Task: estimate the TM result for a lead-on-indium substitution (Pb_In) (6-fold site) in In3Bi3S8 [R-3m, No. 166] (substitution level 1/6).
Answer: N(E) within ~0.4 eV of E_F 0.202 states/eV per atom

Q: What does HSE03 give for Ga substituting for Au in L12 AuCu3 [Pm-3m] (1 in 8)?
A: The N(E) within ~0.4 eV of E_F is 0.247 states/eV per atom.